Simulation summary

crystal; space group; system; theory; remark; result
Ti5NbN6; C2/m; (100) surface, t_film = 13.5 Å; optB88-vdW; -; density of states within about 0.2 eV of the Fermi energy 0.401 states/eV per atom
HfPtGe2; Pmn21; -; GGA-PBE; -; density of states within about 0.2 eV of the Fermi energy 0.388 states/eV per atom
CrB; Cmcm; (001) surface, 4.3 Å film; GGA-PBEsol; -; "density of states within about 0.2 eV of the Fermi energy 0.747 states/eV per atom; spin polarisation in the vicinity of the Fermi level 15.68 %"
YBr; P-3m1; atomically thin sheet, 2L; vdW-DF; -; density of states within about 0.2 eV of the Fermi energy 1.427 states/eV per atom
LaPd2Ge2; I4/mmm; (100) surface, t_film = 4.3 Å; r²SCAN; -; density of states within about 0.2 eV of the Fermi energy 0.684 states/eV per atom
AuBi2; -; (111) film, about 8 Å thick, with Sn for the outermost Bi; DFT-LDA; doubtful; density of states within about 0.2 eV of the Fermi energy 0.307 states/eV per atom
hexagonal close-packed Pb; -; (0001) surface, t_film = 11.7 Å; GGA-PBEsol; -; density of states within about 0.2 eV of the Fermi energy 0.603 states/eV per atom
rutile-type IrO2; -; (100) surface, t_film = 6.7 Å; GGA-PBEsol; -; density of states within about 0.2 eV of the Fermi energy 0.777 states/eV per atom
ScP; -; (001) film, about 11 Å thick, with Y for the outermost Sc; DFT-LDA; -; density of states within about 0.2 eV of the Fermi energy 0.139 states/eV per atom
NiSi; -; slab model of the (001) surface, about 14 Å thick, with palladium in place of the outermost nickel; GGA-PBEsol; -; density of states within about 0.2 eV of the Fermi energy 0.335 states/eV per atom
Re3N; P-6m2; (11-20) surface, t_film = 5.6 Å; r²SCAN; -; density of states within about 0.2 eV of the Fermi energy 0.539 states/eV per atom
AuGa; Pnma; (001) surface, t_film = 12.9 Å; PBE+D4; doubtful; density of states within about 0.2 eV of the Fermi energy 0.321 states/eV per atom